Calculated properties

In experiments on unstrained BiVO4 (phase not stated), the refractive index is 2.45 (at 670 nm, mean index). We ran r²SCAN+D3(BJ) on tetragonal scheelite BVO (uniaxially strained by +2% along [001], zero transverse strain) and found that its lowest ω$_{opt}$(Γ) (< 0 if imaginary) is 45.30 cm^-1, its average ε$_∞$ is 6.392, its polarization-averaged long-wavelength refractive index is 2.528 and its Δn (n$_e$ − n$_o$) is -0.206. We ran rVV10 on ZrTe2 in R-3m (+1% biaxial strain in the (0001) plane) and found that its lowest ω$_{opt}$(Γ) (< 0 if imaginary) is 93.85 cm^-1. When ScInN$_2$ in P2/m is calculated with PET-OMat-S (machine-learned potential), the lowest ω$_{opt}$(Γ) (< 0 if imaginary) is 103.0 cm^-1. When MgBiS2I in C2/m is calculated with r2SCAN, the lowest ω$_{opt}$(Γ) (< 0 if imaginary) is 29.73 cm^-1. When Ca2SeTe in P-6m2 is calculated with PBE0+SOC, the lowest ω$_{opt}$(Γ) (< 0 if imaginary) is 68.29 cm^-1. When hydrogen chloride phase III (1 GPa) is calculated with rVV10, the lowest ω$_{opt}$(Γ) (< 0 if imaginary) is 78.69 cm^-1. We ran rVV10 on WNbS3Te in P3m1 and found that its lowest ω$_{opt}$(Γ) (< 0 if imaginary) is 24.81 cm^-1. We ran r2SCAN on ScAgSe$_2$ in R3m (uniaxial strain ∥ [0001]: -1.5%) and found that its lowest ω$_{opt}$(Γ) (< 0 if imaginary) is 47.50 cm^-1, its average ε$_∞$ is 8.417 and its polarization-averaged long-wavelength refractive index is 2.901. When 3R-Lu$_2$CCl$_2$ (4.5 GPa) is calculated with SevenNet-l3i5+D3(BJ) (machine-learned potential), the lowest ω$_{opt}$(Γ) (< 0 if imaginary) is 84.47 cm^-1. When LuZnPO in R$\bar{3}$m (uniaxial strain ∥ [1$\bar{1}$00]: -1.6%) is calculated with r2SCAN, the lowest ω$_{opt}$(Γ) (< 0 if imaginary) is 81.74 cm^-1. We ran PBEsol on ZnHgTe$_2$ in P$\bar{4}$m2 and found that its lowest ω$_{opt}$(Γ) (< 0 if imaginary) is 30.41 cm^-1, its orientation-averaged phonon thermal conductivity at 300 K is 2.369 W/(m K), its c-axis lattice thermal conductivity at 300 K is 1.957 W/(m K) and its directionally averaged lattice thermal conductivity at 300 K without isotope scattering is 2.390 W/(m K). We ran r2SCAN on Zr$_2$RuSi$_2$ in Immm (uniaxial strain ∥ [001]: +1%) and found that its lowest ω$_{opt}$(Γ) (< 0 if imaginary) is 146.2 cm^-1. When Fe$_2$CrCSn in P4/mmm (uniaxial strain ∥ [001]: +3%) is calculated with PET-OMat-S (machine-learned potential), the lowest ω$_{opt}$(Γ) (< 0 if imaginary) is 92.77 cm^-1. We ran r2SCAN on Ca$_2$SnGeSe$_4$ in P2/m and found that its lowest ω$_{opt}$(Γ) (< 0 if imaginary) is -56.60 cm^-1. When CsRb2I3 in P-3m1 is calculated with PBEsol0, the lowest ω$_{opt}$(Γ) (< 0 if imaginary) is 36.27 cm^-1. We ran PBEsol on YTiSi in P4/nmm and found that its lowest ω$_{opt}$(Γ) (< 0 if imaginary) is 128.9 cm^-1. When Al$_3$W$_2$V in P4/mmm (keeping the Ta$_3$W$_2$V lattice) is calculated with HSE06, the lowest ω$_{opt}$(Γ) (< 0 if imaginary) is 105.6 cm^-1. We ran PBEsol on YWN$_3$ in R3c and found that its lowest ω$_{opt}$(Γ) (< 0 if imaginary) is 120.8 cm^-1, its average ε$_∞$ is 13.23 and its polarization-averaged long-wavelength refractive index is 3.637. We ran LDA on copper aluminum telluride in Pm (0.5 GPa) and found that its lowest ω$_{opt}$(Γ) (< 0 if imaginary) is 22.28 cm^-1. When YPd2Al in P63/mmc (at 3 GPa) is calculated with r2SCAN, the lowest ω$_{opt}$(Γ) (< 0 if imaginary) is 78.37 cm^-1. We ran PBEsol on Sn$_2$Pb$_2$CGe$_3$ in Pmm2 and found that its lowest ω$_{opt}$(Γ) (< 0 if imaginary) is 28.61 cm^-1. When CdZnSSe in P3m1 (-0.8% biaxial strain in the (0001) plane) is calculated with HSE06, the lowest ω$_{opt}$(Γ) (< 0 if imaginary) is 27.09 cm^-1. We ran BLYP on CdSnAsSb in R3m and found that its lowest ω$_{opt}$(Γ) (< 0 if imaginary) is 40.41 cm^-1. We ran MACE-MPA-0 (machine-learned potential) on platinum digermanide in Fm$\bar{3}$m and found that its lowest ω$_{opt}$(Γ) (< 0 if imaginary) is 142.8 cm^-1. We ran r2SCAN on Al$_2$PAs in R$\bar{3}$m (+2.4% equibiaxial strain in (0001), other strain components zero) and found that its lowest ω$_{opt}$(Γ) (< 0 if imaginary) is 65.37 cm^-1. We ran r2SCAN on MgZn4O5 in I-4m2 and found that its lowest ω$_{opt}$(Γ) (< 0 if imaginary) is 89.48 cm^-1, its orientation-averaged phonon thermal conductivity at 300 K is 31.58 W/(m K), its κ$_L$ perpendicular to c at 300 K is 35.31 W/(m K) and its directionally averaged lattice thermal conductivity at 300 K without isotope scattering is 34.21 W/(m K). We ran MACE-MPA-0 (machine-learned potential) on MnOsAl in P4/nmm and found that its lowest ω$_{opt}$(Γ) (< 0 if imaginary) is 93.21 cm^-1. We ran EAM (force field) on TaAgCu$_4$ in F$\bar{4}$3m and found that its lowest ω$_{opt}$(Γ) (< 0 if imaginary) is 57.11 cm^-1. We ran PBEsol on BaNaAuF$_6$ in C2 and found that its lowest ω$_{opt}$(Γ) (< 0 if imaginary) is 44.18 cm^-1. We ran HSE06 on ZrCoGe$_2$ in P4/nmm and found that its lowest ω$_{opt}$(Γ) (< 0 if imaginary) is 101.9 cm^-1. We ran r2SCAN on Sr$_6$ZrO$_8$ in Fm$\bar{3}$m and found that its lowest ω$_{opt}$(Γ) (< 0 if imaginary) is 71.02 cm^-1, its orientation-averaged phonon thermal conductivity at 300 K is 5.086 W/(m K) and its directionally averaged lattice thermal conductivity at 300 K without isotope scattering is 5.100 W/(m K). We ran r2SCAN on AgHg$_2$AlSe$_2$S$_2$ in Cm and found that its lowest ω$_{opt}$(Γ) (< 0 if imaginary) is 20.02 cm^-1.